Calculations on Mn3CuO4 in R-3m with PBE yield a near-Fermi-level density of states (DOS, window half-width ≈ 0.2 eV) of 0.482 states/eV per atom, a spin polarization around the Fermi energy of 54.35 % and a largest single-site spin moment (m_max) of 4.080 μB.

With revPBE, we obtain for NiAuSi4 in P4/mmm (at 6 GPa) (remark: doubtful) a near-Fermi-level density of states (DOS, window half-width ≈ 0.2 eV) of 0.358 states/eV per atom.

Calculations on MoAg in Pm-3m with PBE yield a near-Fermi-level density of states (DOS, window half-width ≈ 0.2 eV) of 1.404 states/eV per atom and an E − E(Cmmm) of 445.3 meV/atom.

Calculations on LiPd2Ga in Fm-3m (on the lattice of LiPd2Sn) with r²SCAN yield a near-Fermi-level density of states (DOS, window half-width ≈ 0.2 eV) of 0.462 states/eV per atom and a Fermi velocity averaged over the Fermi surface of 6.510 10⁵ m/s.

With PBE, we obtain for HfNbO4 in R-3m a near-Fermi-level density of states (DOS, window half-width ≈ 0.2 eV) of 0.997 states/eV per atom.

Calculations on face-centered cubic elemental ruthenium with LDA yield a near-Fermi-level density of states (DOS, window half-width ≈ 0.2 eV) of 1.099 states/eV per atom and a Fermi velocity averaged over the Fermi surface of 6.700 10⁵ m/s.

Calculations on D022-TiGa3 (-3% uniaxial strain along [110], other dimensions held) with PBEsol yield a near-Fermi-level density of states (DOS, window half-width ≈ 0.2 eV) of 0.343 states/eV per atom and a Fermi velocity averaged over the Fermi surface of 5.808 10⁵ m/s.

Calculations on Mo in Im-3m (+0.75% biaxial strain in the (001) plane) with RPBE yield a near-Fermi-level density of states (DOS, window half-width ≈ 0.2 eV) of 0.629 states/eV per atom and a Fermi velocity averaged over the Fermi surface of 7.777 10⁵ m/s.